| Compound | Symmetry | Theory | Remark | net magnetic moment μ [μ_B/atom] |
|---|---|---|---|---|
| MoO(PO4) | Cc, no. 9 | r2SCAN+U | - | 0.0 |
| B8 magnesium telluride | - | r2SCAN | - | 0.0 |
| K4CuAuBi2 | C2/m, no. 12 | r2SCAN+rVV10 | - | 0.0 |
| Cs2PrSbSe | C2/m, no. 12 | PBE | 4f moments left out | 0.0 |
| silver pertechnetate | I-42m, no. 121 | r2SCAN | - | 0.0 |
| K3CuC4 | Ibam, no. 72 | r2SCAN | - | 0.0 |
| MnIn3As4 | P-43m | PBE | - | 0.5 |
| LiPd2F5 | P21/m | r2SCAN | - | 0.0 |
| KDy2NiO5 | Pnma, no. 62 | r2SCAN+U | 4f moments left out; the magnetic order is undecided | 0.1 |
| Cs2PtAs2 | Cmme, no. 67 | r2SCAN | - | 0.0 |
| LaIrIn | P-62m, no. 189 | r2SCAN | - | 0.0 |
| CrOsO4 | P2/c, no. 13 | r2SCAN+U | - | 0.0 |